1. α-cristobalite SiO2(101) with 4.9 single silanols per nm², band of the bend of OH bonded to Si (the lower in wavenumber of 2 such; one mode per cell) at the reacting site after the step O-HfCl3* + NH3 → O-HfCl2(NH2)* + HCl (earlier: HfCl4 binds at O-H and loses Cl as HCl), 1.6 nm² cell: r²SCAN+rVV10 (remark: such values missed their lab check in r2SCAN+rVV10; the product may have lower forms; less sure, as it couples to atoms that were held) harmonic frequency ω 862 cm-1, harmonic wavenumber after deuteration (H → D) 634 cm-1
2. H-terminated Si(111) (one H per surface Si atom), band of the bend of SiH bonded to three Si (mixed with the symmetric Si-C stretch of CH3 bonded to Si; 9 modes per cell) at the reacting site after the step Si-H* + SiMe3(NMe2) → Si-SiMe3* + HNMe2, 1.2 nm² cell: PBEsol (remark: the product may have lower forms) harmonic freq. (intensity-weighted avg.) 599 cm-1